DFT results

compound; case; theory; remark; Hf Bader charge (ground state) [e]; Bader charge of Hf with the core hole (hole charge included) [e]; spread of the Hf 4f7/2 initial-state shifts across like atoms (highest minus lowest) [eV]
fluorinated monoclinic HfO2(-111), with 18.3 F per nm²; "surface Hf atom (bonded to 4 F and 4 O; 2.2 Å below the adsorbate-free surface's top heavy atom; one of 2 alike) beside intact adsorbed TiCl4, coverage 0.76 per nm²"; r²SCAN on r²SCAN+rVV10 geometries; "the surface is metastable, as it has a lower form; partly dissociated, with a bond stretched by over 18%; a bond of the surface opens"; 2.74; 2.93; 0.18